With PET-OMat-S (machine-learned potential), we obtain for monoclinic InGa₂AsSb₂ [Cm] a lowest zone-center optical phonon frequency (negative if imaginary) of 45.84 1/cm.
Calculations on the trigonal CaIn₂Ge₂ (112̄0) surface [P3̄m1] (4.4 Å thick) with DFT-PBEsol yield an EA of 3.9 eV.
Calculations on a neutral H interstitial defect (Hᵢ) in tetragonal Pd₁₂In₃Sb [P4/mmm] (supercell of 32 atoms) with DFT-r2SCAN yield a maximum host-atom displacement of 0.060 Å.
Calculations on BaSrSn2F12 [R-3m] with mBEEF (remark: doubtful: the cell and its end members may not have kept one structure) yield an excess enthalpy over a mechanical mixture of R3̄m BaSnF₆ and R3̄m SrSnF₆ of -0.341 meV atom⁻¹.
Calculations on tetragonal TaAu₄ [I4/mmm] with rev-vdW-DF2 yield a near-Fermi-level density of states (DOS, window half-width ≈ 0.4 eV) of 0.458 states/eV per atom.
Calculations on a neutral As monovacancy (V_As) in trigonal CaLaPd₂As₂ [P3̄m1] (supercell of 24 atoms) with DFT-HSE06 (remark: doubtful) yield a near-Fermi-level density of states (DOS, window half-width ≈ 0.4 eV) of 0.240 states/eV per atom.
With DFT (LDA), we obtain for CsCeCuS3 [Cmcm] a theoretical widest band gap in the vicinity of the Fermi level of 0.814 eV and a theoretical energy gap between occupied and unoccupied states of 0.814 eV.
With DFT-r2SCAN, we obtain for Pd replacing Ta (Pd_Ta) in monoclinic Zn₃Ta₂O₈ [C2/c] (1 in every 4 substituted) a net spin magnetic moment per cell of 1 μB and a maximum local spin moment of 0.409 μB.
Calculations on ScBiSb2S3Te3 [Pm] with DFT-r2SCAN (remark: doubtful: it includes the strain energy of another functional's geometry) yield an excess enthalpy over a mechanical mixture of Pm Bi₂Sb₂S₃Te₃ and Pm Sc₂Sb₂S₃Te₃ of -9.257 meV atom⁻¹.
With DFT-PBEsol, we obtain for Zr replacing U (Zr_U) in orthorhombic UWB₄ [Cmmm] (1 in every 4 substituted) a near-Fermi-level density of states (DOS, window half-width ≈ 0.4 eV) of 0.687 states/eV per atom, an electron spin polarization in an energy window around E_F of 7.03 % and a maximum local spin moment of 0.318 μB.
With DFT-r2SCAN, we obtain for tetragonal Sr₂Ti₂Bi₂OF₂ [I4/mmm] a cell volume per atom of 20 Å³ per atom.
With DFT-r2SCAN, we obtain for a neutral In vacancy (site 1 of 4) in RhIn5 [Pmma] (24-atom cell, Rh-rich) a defect formation enthalpy ΔH_f of 0.8 eV.
Calculations on a neutral Te monovacancy (V_Te) in tetragonal Ag₂HgSnTe₄ [I4̄2m] (supercell of 32 atoms) with N12-SX yield a theoretical widest band gap in the vicinity of the Fermi level of 0.592 eV and a theoretical energy gap between occupied and unoccupied states of 0.592 eV.
Calculations on N replacing O (N_O) (site 1 of 2) in orthorhombic Ba₂SrO₃ [Fddd] (1 in every 12 substituted) with DFT (LDA) (remark: doubtful: it includes the strain energy of another functional's geometry) yield a substitution energy of 5.6 eV.
With DFT-r2SCAN, we obtain for the trigonal Zr₃RuZn₂ (101̄0) surface [P3̄m1] (4.0 Å thick) a surface formation energy of 1.9 J/m2.
With AM05, we obtain for cubic YbNi₂Sn [Pm3̄m] (remark: doubtful: it includes the strain energy of another functional's geometry) an E_form of -0.3 eV/atom.
Calculations on a neutral La vacancy in La2Cu2Ga [C2/m] (35-atom cell) with DFT-r2SCAN yield an average displacement of first-nearest-neighbor atoms away from the defect site of -0.081 Å and a maximum host-atom displacement of 0.453 Å.
Calculations on the hexagonal Sc₂Co₃Ga (101̄0) surface [P6₃/mmc] (4.3 Å thick) with DFT-r2SCAN yield an average nearest-neighbour interatomic distance of 2.431 Å, a distance between the top and bottom atomic planes of the slab of 3.184 Å and a shortest interatomic distance of 2.218 Å.
With AM05, we obtain for the trigonal PdAuCuSn₂ (112̄0) surface [P3m1] (6.6 Å thick) (remark: doubtful: it includes the strain energy of another functional's geometry) a surface formation energy of 1.0 J/m2.
Calculations on a Bi substitutional on Al in CaF2-type platinum dialuminide (1 out of 16) with HISS yield a near-Fermi-level density of states (DOS, window half-width ≈ 0.4 eV) of 0.327 states/eV per atom.
With r²SCAN+SOC, we obtain for tetragonal Cs₂GeI₄ [I4/mmm] a harmonic average of the effective mass of holes over crystal directions of 0.141 m0.
Calculations on Cr substituting for Ti in rhombohedral BaTiO3 [R3m] (11.1% Cr) with DFT-HSE06 yield a net spin magnetic moment per cell of 2 μB and a maximum local spin moment of 2.002 μB.
Calculations on tetragonal Zr₄TaC₄ [I4/m] with DFT-r2SCAN yield a theoretical VBM–CBM gap of 0.0 eV.
Calculations on a sheet of ThBrCl [P21/m] (1 layer) with rVV10 yield a cleaving energy of 0.3 J/m2.